Computed values

Within r2SCAN, MgLaYO4 in I4mm (on the lattice of MgLaScO4) is found to have an average nearest-neighbor distance of 2.045 Å and a mean radius of the first coordination shell around the yttrium site of 2.183 Å.
Within PBE+D3(BJ), ordered SnS$_{1.25}$Se$_{0.75}$ in Pm (in the unit cell of Mo$_{4}$S$_{5}$Se$_{3}$) is found to have an average nearest-neighbor distance of 2.447 Å and a ⟨d$_{NN}$⟩ (Sn site, 6-fold coordination) of 2.732 Å.